{"formula": "CoAg2Sn4", "sg": "C2/m, no. 12", "xc": "PET-OMat-S (machine-learned potential)", "softest optical mode frequency at q = 0 (negative if unstable) [1/cm]": 51.20}
{"formula": "CI3F3Si", "sg": "C2/m, no. 12", "xc": "DD-RSH-CAM", "computed Eg^dir [eV]": 6.010}
{"formula": "COTe", "sg": "R3m", "case": "at 2 GPa", "xc": "PBEsol+D3", "softest optical mode frequency at q = 0 (negative if unstable) [1/cm]": 115.5}
{"formula": "MgIn2S4", "sg": "R-3m, no. 166", "xc": "PBEsol", "remark": "doubtful: it includes the strain energy of another functional's geometry", "E_f [eV/atom]": -0.83}
{"formula": "Ti5ZnPb2", "sg": "I4/mmm, no. 139", "xc": "PBEsol", "cell volume per atom [A^3/atom]": 18.1}
{"formula": "Mg3Hg3S4Te2", "sg": "P3m1, no. 156", "xc": "r2SCAN", "E_f [eV/atom]": -0.80}
{"formula": "BaNiCl6", "sg": "R-3m, no. 166", "case": "at a pressure of 1 GPa", "xc": "M06-SX", "computed Eg^dir [eV]": 1.451, "median energy of optical excitations [eV]": 3.645}
{"formula": "TiSiC2", "sg": "P63mc, no. 186", "case": "+1.5% strain along [11-20], no Poisson relaxation", "xc": "LDA", "computed Eg^dir [eV]": 1.146}
{"formula": "Ti4SnC2Se", "sg": "P-6m2", "case": "at 20 GPa", "xc": "LDA (VWN)", "density of states within about 0.2 eV of the Fermi energy [states/eV per atom]": 0.391}
{"formula": "CdPt4Zn3", "sg": "I4/mmm, no. 139", "xc": "MACE-MPA-0 (machine-learned potential)", "GH [GPa]": 57.31, "VRH Young's modulus [GPa]": 153.7, "second-order elastic constant C11 [GPa]": 224.8, "second-order elastic constant C12 [GPa]": 132.9, "second-order elastic constant C13 [GPa]": 133.1, "second-order elastic constant C33 [GPa]": 203.4}
{"formula": "RuCu3Al3", "sg": "R3m, no. 160", "case": "+2% uniaxial deformation along [11-20]", "xc": "HISS", "density of states within about 0.2 eV of the Fermi energy [states/eV per atom]": 0.333, "strain energy per atom [meV atom⁻¹]": 2.117, "σ (uniaxial, tension positive) [GPa]": 1.844}
{"formula": "GaAl5SbAs5", "sg": "Pmm2, no. 25", "xc": "PET-OMAD-S (machine-learned potential)", "remark": "without LO-TO splitting", "ω_max(Γ) [1/cm]": 377}
{"formula": "Ta4Nb7", "sg": "P-1", "case": "-1.5% biaxial strain in the (001) plane", "xc": "r2SCAN", "cell volume per atom [A^3/atom]": 17.9}
{"formula": "Li2ReSe3", "sg": "R-3c, no. 167", "xc": "r2SCAN", "computed energy gap [eV]": 0.00}
{"formula": "KZn2BO3F2", "sg": "R32", "xc": "PBEsol", "remark": "doubtful", "cell volume per atom [A^3/atom]": 16.0}
{"formula": "Fe3Au2", "sg": "P4/mmm, no. 123", "xc": "MACE-MPA-0 (machine-learned potential)", "GH [GPa]": 50.97, "VRH Young's modulus [GPa]": 136.9, "second-order elastic constant C11 [GPa]": 201.6, "second-order elastic constant C12 [GPa]": 102.5, "second-order elastic constant C13 [GPa]": 130.1, "second-order elastic constant C33 [GPa]": 178.9}